rSCAN predicts that BaSrNiAsO6 (space group P4/nmm) (remark: doubtful: it includes the strain energy of another functional's geometry) has an energy difference ΔE with respect to the F4̄3m ordered configuration of -12.81 meV/atom.